According to LAK, Mg2ScZn (F-43m) has a density of states within about 0.4 eV of the Fermi level of 0.386 states/eV per atom.
According to MGGAC, Ba2CuFe3Ga10 (Cm, #8) has a density of states within about 0.4 eV of the Fermi level of 0.432 states/eV per atom, a spin polarisation near the Fermi level of -32.15 % and a largest spin moment on one atom of 2.354 μB.
At the r2SCAN meta-GGA level, IrLa2Ni3Sn4 (C222, #21) shows a density of states within about 0.4 eV of the Fermi level of 0.615 states/eV per atom.
According to DFT-LDA, a neutral zinc-on-cobalt antisite defect (next to 6 Co, 5 Si and 2 Zn) in Co4Si3Zn (R3, #146) (32-site supercell) has a density of states within about 0.4 eV of the Fermi level of 0.696 states/eV per atom, a net spin moment of the cell of 0.021 μB and a largest spin moment on one atom of 0.002 μB.
According to r2SCAN+D3(BJ), Ge3Si7C2 (P3m1) has a density of states within about 0.4 eV of the Fermi level of 0.090 states/eV per atom.
According to DFT-LDA, PdPt3Si4Zr2 (C222, #21) has a density of states within about 0.4 eV of the Fermi level of 0.552 states/eV per atom.
At the HSE06 hybrid DFT level, neutral interstitial carbon in AgAl9CuPt (P4mm, #99) (48-site supercell) shows a density of states within about 0.4 eV of the Fermi level of 0.263 states/eV per atom.
According to HSE12, a neutral Cu vacancy in MgPtCu4 (F-43m) (24-atom cell) has a density of states within about 0.4 eV of the Fermi level of 0.247 states/eV per atom.
According to r2SCAN+rVV10, a neutral Se vacancy (site 4 of 4) in Mo3VSe8 (P-6m2) (36-atom cell) (remark: doubtful: the average over energy may be far from the value at the Fermi level itself, and can even change the other way) has a density of states within about 0.4 eV of the Fermi level of 0.152 states/eV per atom and a spin polarisation near the Fermi level of -16.02 %.
According to HSE06 hybrid DFT, nickel on the rhodium site in IrMg4RhSn2 (P-6m2, #187) (1 out of 4) has a density of states within about 0.4 eV of the Fermi level of 0.261 states/eV per atom.
At the BEEF-vdW level, CaMgAu5 (I-4m2) shows a density of states within about 0.4 eV of the Fermi level of 0.340 states/eV per atom.
According to HSEsol, niobium on the tungsten site (next to 8 W) in TaW3 (P4/mmm, #123) (1 out of 24) has a density of states within about 0.4 eV of the Fermi level of 0.346 states/eV per atom.
At the DFT (PBEsol) level, manganese on the iron site (next to 4 Co, 4 Fe and 4 Ni) in CoFe5Ni2Pd2 (P4/mmm, #123) (5% Mn substitution) shows a density of states within about 0.4 eV of the Fermi level of 0.913 states/eV per atom, a spin polarisation near the Fermi level of -51.54 %, a net spin moment of the cell of 70.51 μB and a largest spin moment on one atom of 3.036 μB.
According to DFT (PBEsol), rhenium on the manganese site in Ga2MnZn (P4/mmm, #123) (1 out of 8) has a density of states within about 0.4 eV of the Fermi level of 0.394 states/eV per atom, a spin polarisation near the Fermi level of -3.85 %, a net spin moment of the cell of 2.178 μB and a largest spin moment on one atom of 3.017 μB.
According to r2SCAN meta-GGA, MAX-phase AlNTi2 has a density of states within about 0.4 eV of the Fermi level of 0.427 states/eV per atom.
According to HSE06 hybrid DFT, a neutral Hf interstitial in ScHfCu (I4mm) (27-atom cell) has a density of states within about 0.4 eV of the Fermi level of 0.732 states/eV per atom.
According to DFT (PBEsol), Hf2N3Ti (P21/m, #11) has a density of states within about 0.4 eV of the Fermi level of 0.345 states/eV per atom.
At the r2SCAN+SOC level, lead on the aluminum site (site 1 of 2) in Al3Ni4Zn (P4/mmm, #123) (1 out of 12) shows a density of states within about 0.4 eV of the Fermi level of 0.441 states/eV per atom.
At the r2SCAN meta-GGA level, Ba3CaCu2Pt6 (R3m, #160) shows a density of states within about 0.4 eV of the Fermi level of 0.391 states/eV per atom, a shear modulus (Hill average) of 36.22 GPa, a Young's modulus (Hill average) of 97.37 GPa, an energy of mixing from Ca2Pt3Cu and Ba2Pt3Cu in the R-3m structure of 15.99 meV/atom, a Poisson's ratio (Hill average) of 0.344 and a longitudinal speed of sound in a polycrystal of 3.566 km/s.
At the DFT (PBEsol) level, a neutral Ge vacancy in BaAlGe (P63/mmc) (48-atom cell) shows a density of states within about 0.4 eV of the Fermi level of 0.563 states/eV per atom.
At the HSE06+D3(BJ) level, P4Te3 (C2/m, #12) shows a density of states within about 0.4 eV of the Fermi level of 0.175 states/eV per atom.
At the DFT-LDA level, lead on the aluminum site in AlCoGa4 (I4/mcm, #140) (1 out of 4) shows a density of states within about 0.4 eV of the Fermi level of 0.364 states/eV per atom.
According to HISS, a neutral titanium-on-aluminum antisite defect (next to 8 Al and 4 Nb) in Al10Nb3Ti3 (Cmmm, #65) (32-site supercell) has a density of states within about 0.4 eV of the Fermi level of 0.372 states/eV per atom.
At the HISS level, FeIn2Y6 (P-62m, #189) shows a density of states within about 0.4 eV of the Fermi level of 0.535 states/eV per atom, a spin polarisation near the Fermi level of 35.70 % and a largest spin moment on one atom of 2.693 μB.
According to DFT (PBEsol), a neutral oxygen-site vacancy in Ba2O6RuSc (Fm-3m, #225) (30-site supercell) (remark: not the ground state) has a density of states within about 0.4 eV of the Fermi level of 0.281 states/eV per atom, a spin polarisation near the Fermi level of -29.90 %, a net spin moment of the cell of 8.991 μB and a largest spin moment on one atom of 1.781 μB.
At the HSE06 hybrid DFT level, P substituting for As in Ta4InC2As (P-6m2) (1 in 4) shows a density of states within about 0.4 eV of the Fermi level of 0.312 states/eV per atom.
At the HISS level, zinc on the tin site in In2Sn2Sr3 (Immm, #71) (1 out of 10) shows a density of states within about 0.4 eV of the Fermi level of 0.270 states/eV per atom.
According to vdW-DF3-opt2, silver on the gold site (next to 6 Al and 3 Sc) in AlAuSc (P-62c, #190) (1 out of 12) (remark: doubtful: the cells may differ in a second way, such as a distortion that only some of them made, so their differences needn't come from the stated change) has a density of states within about 0.4 eV of the Fermi level of 0.375 states/eV per atom.
According to r2SCAN+rVV10, bismuth on the molybdenum site (site 2 of 2) in Mo2S8WZr (P3m1, #156) (1 out of 8) has a density of states within about 0.4 eV of the Fermi level of 0.206 states/eV per atom.
According to DFT (PBEsol), a neutral gold-site vacancy in Au2NiSb6 (P-31m, #162) (27-site supercell) has a density of states within about 0.4 eV of the Fermi level of 0.461 states/eV per atom.
At the HSE06 hybrid DFT level, AlPt6Ta (P4/mmm, #123) shows a density of states within about 0.4 eV of the Fermi level of 0.168 states/eV per atom.
According to SCAN+rVV10, S4Zr5 (I4/m, #87) (remark: doubtful: the average over energy may be far from the value at the Fermi level itself, and can even change the other way) has a density of states within about 0.4 eV of the Fermi level of 0.629 states/eV per atom.